DFT results

At the PBEsol ΔSCF on r2SCAN+rVV10 geometries level, an I atom (bonded to C, and to 3 Cu of the surface) of intact adsorbed CF3I on bare Cu(111) (coverage 1.14 per nm²) (remark: its lab check passed, but had no case like this) shows a core-level I 3d5/2 binding energy (from the Fermi level, calibrated to one measured line) of 620.19 eV.